Formula	System	Method	Remark	¹⁷O quadrupole coupling C_Q (eQV_zz/h) [MHz]
amorphous InGaZnO4 (a-InGaZnO4)	O atom (bonded to 1 Ga and 2 Zn; 3.63 Å from the defect) at interstitial H (charge +1; as a hydroxyl; nearest metals Zn at 2.4 Å, Zn at 2.5 Å, Zn at 2.6 Å, In at 2.7 Å and Zn at 2.9 Å)	LAK on r²SCAN geometries	such values missed their lab check; a learned potential made the glass; includes a lasting rearrangement of the glass	3.61